low quartz (silica), pair made of substitutional Mg on the Si site and Cu at an interstitial site, charge +2, spin 3/2, about C1 symmetry, nucleus: Cu with 3 O at 1.85 to 1.94 Å, part of the defect, 3.95 Å from the atom with the most spin by r2SCAN on HSE06 geometries (remark: transition-metal guests' couplings missed their lab check; much of the isotropic part may be the PAW potential's error; the orbital term is left out, and may be large) => isotropic ⁶³Cu hyperfine coupling a -48.6 MHz
zinc-blende gallium phosphide, substitutional Cu on the Ga site, charge -1, spin 1/2, about C1 symmetry, nucleus: Cu with 4 P at 2.29 to 2.30 Å, part of the defect and with the most spin by HSE06 (remark: transition-metal guests' couplings missed their lab check; much of the isotropic part may be the PAW potential's error; the orbital term is left out, and may be large) => isotropic ⁶³Cu hyperfine coupling a -119 MHz